First-principles data

* AlCl3 on am-SiO2 with a surface Si-CH3 concentration of 4.1×10¹⁴ cm⁻², associative (non-dissociative) adsorption at 0.69 nm⁻²: RPBE-D3//r2SCAN+rVV10 (remark: not checked against measurements; one small patch, and a learned potential made the glass; counts from the monomer, though the vapour can be largely dimers) E<sub>ads</sub> (negative for stable adsorption) -1.14 eV
* aluminum nitride, V<sub>Al</sub> defect, charge 0, spin 3/2, about C3v symmetry, nucleus: N with 3 Al at 1.86 Å, 3.36 Å from the atom with the most spin: r2SCAN on HSE06 geometries (remark: in a test radical the isotropic part was over 25% off the all-electron value) isotropic ¹⁴N hfcc 14.5 MHz, ¹⁴N dipolar HFCC A<sub>dip</sub> (A∥ = A<sub>iso</sub> + 2A_dip) 8.61 MHz
* hydroxylated α-Al2O3(0001), with 15.3 bridging OH per nm², N atom (in C4H13N2Si; bonded to 2 C and Si; accepting an H bond from O; one of 2 alike) of the adsorbed product of the step O-H* + SiH(NMe2)3 → O-SiH(NMe2)2* + HNMe2, coverage 0.73 per nm²: r2SCAN+rVV10 (remark: the product may have lower forms) N–C bond length 1.46 Å, N–Si bond length 1.76 Å, H···A hydrogen-bond length (accepted from O) 1.80 Å, height above the topmost non-hydrogen atom of the adsorbate-free surface 2.4 Å
* gas-phase ligand exchange between SiHCl<sub>3</sub> and Al(C<sub>2</sub>H<sub>5</sub>)<sub>3</sub> to form SiCl<sub>3</sub>CH<sub>2</sub>CH<sub>3</sub> and AlH(C<sub>2</sub>H<sub>5</sub>)<sub>2</sub>: r2SCAN-D4//ωB97X-D3(BJ) (remark: not checked against measurements) enthalpy of reaction at 298 K -27.7 kJ/mol
* 5-layer stack of WS2 in AbA CaC AbA CaC AcA stacking, stacking listed bottom to top, anions in uppercase: r2SCAN+rVV10 (remark: not checked against measurements) conduction band edge at a fraction 0.53 of the path from Γ to K with respect to the vacuum level above the slab -4.048 eV, layer-projected weight of the conduction band minimum (CBM) on layer 1 from the bottom 5 %, layer-projected weight of the conduction band minimum (CBM) on layer 2 from the bottom 20 %, layer-projected weight of the conduction band minimum (CBM) on layer 3 from the bottom 24 %, layer-projected weight of the conduction band minimum (CBM) on layer 4 from the bottom 34 %, layer-projected weight of the conduction band minimum (CBM) on layer 5 from the bottom 17 %
* an interstitial O2 molecule in amorphous In-Zn oxide (In:Zn = 1:1), at a site beside a void where it rests at charge 0 as a triplet O2 molecule, with O bonded to Zn at 2.39 Å, and O bonded to Zn at 2.46 Å, Fermi level at the conduction band minimum, against O2 gas: DD-PBE0 (remark: a learned potential made the glass; not checked against measurements, and a related check on crystals missed; without dispersion; one site in one model) energy required to form the defect in charge state 0 1.45 eV, energy required to form the defect in charge state -1 0.53 eV
* Sc-doped wurtzite AlN with Sc on 27.1% of cation sites, (0001) film, +1% biaxial strain, one Al<sub>35</sub>Sc<sub>13</sub>N<sub>48</sub> SQS, lowest-barrier unconstrained switching path found, 48 f.u.: r2SCAN+rVV10 (remark: not checked against measurements) switching barrier E<sub>b</sub> 65.8 meV per formula unit
* free-standing (011) slab of monoclinic (P21/c) Hf<sub>0.5</sub>Zr<sub>0.5</sub>O<sub>2</sub> with 8 cation layers, clean slab, Hf planes alternating with Zr planes, in-plane lattice optimized, areas referred to the as-cut slab: one-shot HSE06 on r2SCAN+rVV10 orbitals and geometries (remark: not checked against measurements) surface energy γ (mean of both faces) 1.52 J/m^2, energy difference E − E<sub>m</sub> (m: bulk monoclinic P21/c phase) 447.0 meV per cation
* pristine NiSi(010) in the Pnma setting with b as the smallest lattice parameter, surface Si atom (bonded to 4 Ni and Si, and to Mo of the adsorbate; 0.2 Å below the adsorbate-free surface's top heavy atom) beside reacted MoCl5 (split into Cl4Mo (on Ni and Si) and Cl (on Si)), adsorption density 0.89 nm⁻²: r2SCAN ΔSCF on r2SCAN+rVV10 geometries (remark: its lab check passed, but had no case like this; the thin slab distorts; the surface is metastable, as it has a lower form; other products may be lower) Fermi-referenced Si 2p3/2 XPS binding energy calibrated to a single measured peak 98.91 eV, silicon 2p3/2 core-electron binding energy shift (ΔCEBE) from the same level in the substrate -0.66 eV, Si 2p3/2 BE shift from the substrate line (initial-state part only) -0.64 eV, final-state contribution to the Si 2p3/2 core-level shift relative to the substrate peak -0.02 eV
* gas-phase dissociative electron attachment e⁻ + CH2NHMe → MeN=CH2 + H⁻, parent molecule: methylaminomethyl radical: B2GP-PLYP-D3(BJ)//ωB97X-D3(BJ) (remark: not checked against measurements) thermochemical threshold E<sub>th</sub>(0 K) 0.95 eV
* an O vacancy in amorphous In-Zn oxide (In:Zn = 1:3), 153-atom sample no. 2, Fermi level at the conduction band minimum, against ½O2: r2SCAN (remark: a learned potential made the glass; not checked against measurements) sum of the lowest formation energy and the long-range migration barrier, charge +2 2.92 eV
* hydroxylated (-111) surface of monoclinic ZrO<sub>2</sub>, with 4.5 bridging OH groups per nm², reaction O-H* + Zr(NMe2)4 → O-Zr(NMe2)3* + HNMe2 (Zr(NMe2)4 = tetrakis(dimethylamido)zirconium), 1.33 nm² periodic slab model: ωB97M-V//r2SCAN+rVV10 (remark: r2SCAN+rVV10 missed its lab check on barriers; a lower path may exist) saddle-point energy relative to the isolated reactants -2.71 eV
* an isolated pair of neutral P and Tc atoms, lowest electronic state found, the interaction energy over the bare nuclei's repulsion: scalar-relativistic r2SCAN (remark: not checked against measurements; r2SCAN's free Tc atom has a configuration that isn't the lowest in CCSD(T)) screening function φ(0.9 Å) 0.0162, screening function φ(1 Å) 0.0111, screening function φ(1.1 Å) 0.00749, screening function φ(1.2 Å) 0.00504, screening function φ(1.3 Å) 0.00329, screening function φ(1.4 Å) 0.00199
* CaCuIn2 (space group Cmcm), r2SCAN structure, axes a < c < b: HSE06 + Boltzmann transport with a constant mean free path (remark: not checked against measurements) orbital MR (B ⊥ I, Bλ = 100 T nm, three-axis average) 1.6 %, orbital MR (B ⊥ I, Bλ = 1000 T nm, three-axis average) 34 %, relative resistivity change from orbital motion in a longitudinal magnetic field, averaged over three axes at Bℓ = 100 T nm 0.62 %, relative resistivity change from orbital motion in a longitudinal magnetic field, averaged over three axes at Bℓ = 1000 T nm 13 %
* substrate-free HfO<sub>2</sub> film with a thickness of 8 cation layers, cut parallel to the (101) plane of the polar Pca21 crystal, ε<sub>biaxial</sub> = -1.5%, bare slab, polar axis ∥ [001], +/− faces defined by as-cut P: r2SCAN+rVV10 (remark: not checked against measurements; the film left that phase as it relaxed, and what it became depends on the search) excess stress per surface in the direction of the 4.94 Å cell edge (positive values tensile) 0.06 N/m, excess stress per surface transverse to the 4.94 Å cell edge (positive values tensile) 9.32 N/m, excess shear stress per face along the 4.94 Å cell edge (absolute value) 0.01 N/m
* anatase TiO<sub>2</sub> supercell of 16 formula units with 1 Be and 2 Ta substituting for Ti, energetically preferred among sampled configurations, mechanically free, P1 structure, axes a ≤ b of the anatase parent cell: LDA (remark: not checked against measurements) unit cell parameter a 3.764 Å, cell parameter along the b axis 3.765 Å, c-axis length 9.455 Å, V/f.u. 33.50 Å3, greatest deviation of any interaxial angle from 90° 0.2 °
* LaAlO<sub>3</sub> with the perovskite structure, epitaxial (001) film, -1% in-plane biaxial strain, I4/mcm symmetry: r2SCAN+rVV10 (remark: not checked against measurements) mean distance between lanthanum and its coordinating neighbours 2.640 Å, shortest La–X bond (X = any bonded atom) 2.547 Å, La effective coordination number 11.4, largest deviation of La from its ideal lattice site 0.00 Å, mean distance between aluminum and its coordinating neighbours 1.890 Å, shortest Al–X bond (X = any bonded atom) 1.881 Å
* (NH<sub>2</sub> + H)/Si(100)-(2×1) (one pair on each dimer, every NH<sub>2</sub> on the same side of the row), etch step (*Si)2(*SiH)Si(NH2) + HF(g) → (*Si)(*SiH)SiF(NH2) + *SiH (HF breaking the Si-Si back bond), lateral cell size: 1.18 nm²: r2SCAN+rVV10 Si-F distance at the transition state (a bond that the reaction forms) 2.14 Å, Si-H distance at the transition state (a bond that the reaction forms) 1.69 Å, fluorine–hydrogen separation in the transition state for the bond that breaks 1.35 Å, TS bond distance of the Si–Si bond cleaved in the reaction 2.70 Å, ν<sub>imag</sub>(TS) (lower bound) 813 cm^-1
* low-density a-InGaZnO<sub>4</sub> (ρ = 5.24 g/cm³), In atom (neighbours O at 2.13, 2.15, 2.15, 2.21 and 2.37 Å; nearest metal Ga at 3.00 Å; 5.47 Å from the defect) at an O vacancy holding one H (charge 0; as H on metal; the missing O was bonded to 2 Ga and 1 Zn; nearest metals Ga at 1.7 Å, Ga at 1.8 Å, Zn at 3.1 Å, Zn at 3.4 Å and In at 3.8 Å): LAK on r2SCAN geometries (remark: not checked against measurements; a learned potential made the glass; the isotropic part lacks core polarization; this form is never the stable one in HSE06) A<sub>iso</sub>(¹¹⁵In) 24.6 MHz, principal value of A(¹¹⁵In) with the smallest magnitude 24.3 MHz, principal hyperfine parameter A<sub>ii</sub> of ¹¹⁵In (second largest in magnitude) 24.5 MHz, ¹¹⁵In A-tensor principal value (largest by absolute value) 25.0 MHz
* β-silicon carbide, Cl<sub>i</sub> defect, N<sub>defect</sub> = 1e20 cm^-3, charge state +1, free-carrier scattering omitted: HSE06 (partly with r2SCAN force constants) + T-matrix and Boltzmann transport (remark: the same calculation in r2SCAN missed its lab check on dopants that give free carriers; the defect's scattering is probably a little low; may not be converged in the phonon mesh; from a small supercell, whose images affect the defect strongly) phonon thermal conductivity k<sub>ph</sub> at 300 K for a Casimir length of 20 nm 30.6 W/mK, phonon thermal conductivity k<sub>ph</sub> at 300 K for a Casimir length of 100 nm 67.3 W/mK, phonon thermal conductivity k<sub>ph</sub> at 300 K for a Casimir length of 1000 nm 114 W/mK
* Ru(0001)-(2×2) with 0.25 ML of O in hcp sites, Cl atom (bonded to Si, and to Ru of the surface) of intact adsorbed SiH3Cl, adsorption density 0.99 nm⁻²: r2SCAN on r2SCAN+rVV10 geometries (remark: at best metastable, as a reacted form is lower) atoms-in-molecules (AIM) charge on Cl in the ground state -0.71 e, Bader charge on core-ionised Cl, counting the hole's positive charge -0.10 e, adsorbate's uptake of Bader electrons in response to core ionisation (overstates the charge transfer) 0.39
* gas-phase dissociative ionization e⁻ + [AlMe2Cl]2 → AlMe2Cl⁺ + AlMe2Cl + 2 e⁻: r2SCAN-D4//ωB97X-D3(BJ) (remark: not checked against measurements) thermochemical threshold E<sub>th</sub>(0 K) 10.57 eV
* isolated Ni⁰–Pd⁰ atom pair, energetically most favorable electronic state identified: scalar-relativistic r2SCAN energy of the next electron configuration found above the lowest at 0.3 Å separation 0.58 eV, energy of the next electron configuration found above the lowest at 0.4 Å separation 0.73 eV, energy of the next electron configuration found above the lowest at 0.45 Å separation 0.56 eV, energy of the next electron configuration found above the lowest at 0.6 Å separation 0.27 eV, energy of the next electron configuration found above the lowest at 0.7 Å separation 0.29 eV, energy of the next electron configuration found above the lowest at 0.8 Å separation 0.28 eV
* ZnO (space group P63mc), In on Zn's site at the inversion domain boundary of the type IDB* on (10-10), charge +1: r2SCAN (remark: not checked against measurements) E<sub>seg</sub> at the site nearest the fault plane, negative for binding 0.018 eV, segregation energy at the lowest-energy site near the fault (negative = bound) -0.030 eV